Simulation summary

r2SCAN+rVV10 run on rhombohedral HoOCl in R-3m, orbitals: Cl Ho O (remark: 4f levels left out) finished: theoretical monolayer Eg,dir − Eg = 0.36 eV, IP of the freestanding monolayer = 8.35 eV, work function difference ΔΦ between the two faces of a free-standing layer = 0.00 eV, theoretical band gap shift of the free-standing single layer relative to the bulk = 0.10 eV, exfoliation energy = 13.4 meV Å⁻²
r2SCAN+rVV10 run on tetragonal Cu2S in P43212 finished: total magnetic moment per atom = 0.00 Bohr magnetons per atom
r2SCAN+rVV10 run on defect stannite ZnGa2Se4 finished: ΔEf = -0.75 eV/atom
DFT (r2SCAN) run on trigonal Hf5Fe2Cu in P3m1 finished: ΔEf = -0.10 eV/atom
DFT (r2SCAN) run on orthorhombic Y2CoNi9 in Imm2 finished: total magnetic moment per atom = 0.42 Bohr magnetons per atom
DFT (r2SCAN) run on orthorhombic Fe5Si3 in Pbam, (010) face finished: E_surf = 1.79 J/m2
DFT (r2SCAN) run on orthorhombic CaAg2WS4 in Pca21 finished: volume per atom = 21.4 Å³/atom
r2SCAN+rVV10 run on monoclinic PtSn3O5 in P21/c finished: volume per atom = 13.3 Å³/atom
the RPA on formation and cohesion (on r2SCAN's orbitals) run on hexagonal Sc2BiTe in P63/mmc finished: RPA formation energy = -1.06 eV/atom, RPA cohesive energy = 4.21 eV/atom
r2SCAN+U run on orthorhombic NaCoTaO4 in Pbcn finished: total magnetic moment per atom = 0.00 Bohr magnetons per atom
r2SCAN+rVV10 run on triclinic AgCu2PO4 in P-1 finished: total magnetic moment per atom = 0.01 Bohr magnetons per atom
DFT (r2SCAN) run on MgGa2GeO6 in P21/c finished: theoretical band gap = 2.96 eV
DFT (r2SCAN) run on rhombohedral ordered Zr0.5Ti0.5Mn2 in R3m, (10-17) face finished: E_surf = 2.17 J/m2
the RPA on the spins' coupling (on r2SCAN+U's orbitals) run on orthorhombic FeWCl6 in Pmma finished: RPA energy gain of ferromagnetic over antiparallel alignment = -257 meV per magnetic atom
DFT (r2SCAN) run on monoclinic Pb2TiReO6 in C2/m, (10-1) face finished: E_surf = 0.98 J/m2
a learned potential, harmonic, on a structure that the potential relaxed and DFT didn't run on CsClO4 in Cmcm finished: wavenumber of the lowest-lying q = 0 optical phonon computed with an ML potential (negative for an unstable mode) = 8 cm^-1
r2SCAN+U run on monoclinic Ni2Fe2O5 in C2/m finished: density = 5.57 g cm⁻³, E_hull (compound itself excluded from the hull) = 57 meV/atom
hybrid DFT (HSE06) run on rhombohedral AlVO3 in R32 finished: volume per atom = 9.3 Å³/atom
r2SCAN+U run on trigonal Cu2Ni2O5 in P3m1 finished: total magnetic moment per atom = 0.19 Bohr magnetons per atom
DFT (r2SCAN) run on rhombohedral Sc2IrO5 in R-3m finished: theoretical band gap = 0.00 eV
DFT (r2SCAN) run on monoclinic Tm3ScS6 in C2/m finished: density = 5.20 g cm⁻³, E_hull (compound itself excluded from the hull) = 9 meV/atom
DFT (r2SCAN) run on rhombohedral MnIr2Al4 in R-3m finished: shear modulus of elasticity = 86 GPa, E-modulus = 220 GPa
DFT (r2SCAN) run on tetragonal Cu4Mg3Fe2Al8Te20 in I-42m finished: density = 4.79 g cm⁻³, E_hull (compound itself excluded from the hull) = 37 meV/atom, cohesive energy (E_coh) = 3.31 eV/atom
DFT (r2SCAN) run on monoclinic Zn2Ga2O5 in P21 finished: ΔEf = -1.88 eV/atom
DFT (r2SCAN) run on orthorhombic Mn7C in Pmm2 (remark: the magnetic order is undecided) finished: maximum local magnetic moment = 4.31 μ_B, net magnetization = 0.47 T, absolute DOS spin polarization at EF = 0.00 %, energetic preference for ferromagnetism over the lowest-lying alternative ordering = -199 meV per magnetic atom
DFT (r2SCAN) run on monoclinic Hf2Se3 in Cc finished: ΔEf = -1.45 eV/atom
DFT-PBEsol run on monoclinic FePdAs3Se in P21 finished: ΔEf = -0.33 eV/atom
DFT (r2SCAN) run on Li2MgCdHfO5 in Cm finished: compression modulus = 129 GPa
DFT (r2SCAN) run on Sc2MoN4 in P2/c finished: density = 4.73 g cm⁻³, E_hull (compound itself excluded from the hull) = 256 meV/atom, cohesive energy (E_coh) = 5.88 eV/atom
r2SCAN+U run on trigonal ordered Na0.8Li0.2F in P3m1 finished: density = 2.69 g cm⁻³
r2SCAN+U+rVV10 run on orthorhombic KFeBr3 in Pnma finished: maximum altermagnetic splitting ΔE_max = 0.07 eV, average altermagnetic spin splitting = 0.006 eV, altermagnetic (AM) stabilisation energy ΔE = min(E_non-AM) − min(EAM) = 0.1 meV per magnetic atom
r2SCAN+U run on trigonal ZnCoO2 in P3m1 finished: volume per atom = 11.9 Å³/atom